Simulation summary

crystal; space group; method; result
C5H6ClCrNO3; Cc; r²SCAN+rVV10; "electron mass (along b) 22 m_e; electron mass (at 8° from a) 29 m_e"
Ba3Al2N4; Pnna; DFT-r2SCAN; "electron mass (along b) 0.39 m_e; electron mass (along c) 0.78 m_e; electron mass (along a) 0.91 m_e"